{"formula": "ordered TaSe₀.₇₅S₁.₂₅", "sg": "R3m, no. 160", "xc": "HISS+SOC", "density of electronic states g(E) within roughly 0.4 eV on either side of the Fermi level [states/eV per atom]": 0.369}
{"formula": "LaYO₃", "sg": "P2/c, no. 13", "xc": "DFT (PBEsol)", "ΔHf [eV atom⁻¹]": -3.53}
{"formula": "TiNbZn₄", "sg": "F4̄3m, no. 216", "xc": "HSE12", "calculated band gap [eV]": 0.00}
{"formula": "Mo₂WVSe₅Te₃", "sg": "Pm, no. 6", "case": "under 1.5 GPa", "xc": "mBEEF", "remark": "doubtful: the average over energy may be far from the value at the Fermi level itself, and can even change the other way", "density of electronic states g(E) within roughly 0.4 eV on either side of the Fermi level [states/eV per atom]": 0.404}
{"formula": "p-chloranil (C₆Cl₄O₂)", "case": "(001) biaxial strain, ε = -1.5%", "xc": "GAM", "calculated band gap [eV]": 1.49}
{"formula": "Ta₂Ir", "sg": "I4/mmm, no. 139", "case": "[001] axis strained uniaxially by -1%", "xc": "PET-MAD-S 1.6 (machine-learned potential)", "volume [Å3/atom]": 16.8}
{"formula": "Sc₄RhCo₂Hg", "sg": "R3̄m, no. 166", "case": "(0001) biaxial strain, ε = -2.4%", "xc": "MACE-MPA-0 (machine-learned potential)", "total energy per atom referenced to zero strain [meV per atom]": 9.690, "average in-plane stress (tensile positive) [GPa]": -3.877}
{"formula": "ordered KInS₁.₅Te₀.₅", "sg": "C2, no. 5", "case": "(010) biaxial strain, ε = -1%", "xc": "PET-OMat-S (machine-learned potential)", "total energy per atom referenced to zero strain [meV per atom]": 0.727, "average in-plane stress (tensile positive) [GPa]": -0.365}